Computed values

Compound	Symmetry	Case	Functional	Remark	Result
tetragonal Mg₅Ag	I4/mcm	on the lattice of AgCd5	PET-OMat-S (machine-learned potential)	-	elastic constant C11 37.40 GPa; elastic constant C12 38.84 GPa; elastic constant C13 23.81 GPa; elastic constant C33 80.00 GPa; elastic constant C44 9.06 GPa
tetragonal Bi₂HgSn₂	I4/mmm	-	PET-OMat-S (machine-learned potential)	-	elastic constant C11 20.73 GPa; elastic constant C12 31.51 GPa; elastic constant C13 18.66 GPa; elastic constant C33 33.78 GPa; elastic constant C44 -0.63 GPa
ScBN2	P3m1	-	PBEsol	doubtful: the cell is unstable against strain in DFT	elastic constant C11 -222.2 GPa; elastic constant C12 535.2 GPa; elastic constant C13 150.1 GPa; elastic constant C33 415.3 GPa; elastic constant C44 -124.9 GPa
Pd3Sn	Fm-3m	-	r²SCAN	doubtful: the cell is unstable against strain in DFT	elastic constant C11 156.3 GPa; elastic constant C12 173.7 GPa; elastic constant C44 80.10 GPa